Simulation summary

binary-encounter-Bethe (BEB) theory on G0W0 levels//ωB97X-D3(BJ) run on gaseous BrF4, name: bromine tetrafluoride (remark: not checked against measurements) finished: total electron-impact ionization cross section at 15 eV = 0.0973 Å², total electron-impact ionization cross section at 20 eV = 1.21 Å², total electron-impact ionization cross section at 30 eV = 3.76 Å², total electron-impact ionization cross section at 50 eV = 6.57 Å², total electron-impact ionization cross section at 70 eV = 7.77 Å², total electron-impact ionization cross section at 100 eV = 8.30 Å²
binary-encounter-Bethe (BEB) theory on G0W0 levels//ωB97X-D3(BJ) run on gaseous AlOCl2, name: dichlorooxoaluminium (remark: not checked against measurements) finished: total electron-impact ionization cross section at 15 eV = 0.871 Å², total electron-impact ionization cross section at 20 eV = 3.37 Å², total electron-impact ionization cross section at 30 eV = 6.76 Å², total electron-impact ionization cross section at 50 eV = 9.59 Å², total electron-impact ionization cross section at 70 eV = 10.2 Å², total electron-impact ionization cross section at 100 eV = 9.90 Å²
binary-encounter-Bethe (BEB) theory on G0W0 levels//ωB97X-D3(BJ) run on gaseous NbOCl3, name: trichlorooxoniobium (remark: not checked against measurements) finished: total electron-impact ionization cross section at 15 eV = 1.48 Å², total electron-impact ionization cross section at 20 eV = 5.23 Å², total electron-impact ionization cross section at 30 eV = 10.2 Å², total electron-impact ionization cross section at 50 eV = 14.2 Å², total electron-impact ionization cross section at 70 eV = 15.2 Å², total electron-impact ionization cross section at 100 eV = 14.8 Å²
binary-encounter-Bethe (BEB) theory on G0W0 levels//ωB97X-D3(BJ) run on gaseous PO2(OH), name: hydroxodioxophosphorus (remark: not checked against measurements) finished: total electron-impact ionization cross section at 15 eV = 0.293 Å², total electron-impact ionization cross section at 20 eV = 1.58 Å², total electron-impact ionization cross section at 30 eV = 3.87 Å², total electron-impact ionization cross section at 50 eV = 6.20 Å², total electron-impact ionization cross section at 70 eV = 7.03 Å², total electron-impact ionization cross section at 100 eV = 7.25 Å²
binary-encounter-Bethe (BEB) theory on G0W0 levels//ωB97X-D3(BJ) run on gaseous IF7, name: iodine heptafluoride (remark: not checked against measurements) finished: total electron-impact ionization cross section at 15 eV = 0.00919 Å², total electron-impact ionization cross section at 20 eV = 1.07 Å², total electron-impact ionization cross section at 30 eV = 4.50 Å², total electron-impact ionization cross section at 50 eV = 8.57 Å², total electron-impact ionization cross section at 70 eV = 10.4 Å², total electron-impact ionization cross section at 100 eV = 11.4 Å²
binary-encounter-Bethe (BEB) theory on G0W0 levels//ωB97X-D3(BJ) run on gaseous B(O)H, name: hydridooxoboron (remark: not checked against measurements) finished: total electron-impact ionization cross section at 15 eV = 0.127 Å², total electron-impact ionization cross section at 20 eV = 0.834 Å², total electron-impact ionization cross section at 30 eV = 2.01 Å², total electron-impact ionization cross section at 50 eV = 3.11 Å², total electron-impact ionization cross section at 70 eV = 3.45 Å², total electron-impact ionization cross section at 100 eV = 3.49 Å²
binary-encounter-Bethe (BEB) theory on G0W0 levels//ωB97X-D3(BJ) run on gaseous AsOF2, name: difluorooxoarsenic (remark: not checked against measurements) finished: total electron-impact ionization cross section at 15 eV = 0.250 Å², total electron-impact ionization cross section at 20 eV = 1.32 Å², total electron-impact ionization cross section at 30 eV = 3.43 Å², total electron-impact ionization cross section at 50 eV = 5.63 Å², total electron-impact ionization cross section at 70 eV = 6.48 Å², total electron-impact ionization cross section at 100 eV = 6.78 Å²